Calculated properties

According to LAK, N_O in a stack of (010)-oriented m-HfO2 between (001)-oriented TiN electrodes with an O excess of 3.7 nm⁻² (7.3 Å from the electrode's outer plane at interface 1, in the monoclinic HfO2, at a site bonded to 3 Hf, 9.4×10¹³ per cm²) (remark: one site in one model; not checked against measurements) has a defect formation energy for electrons exchanged with the electrode Fermi level, with respect to N2 and O2 molecules of 4.10 eV.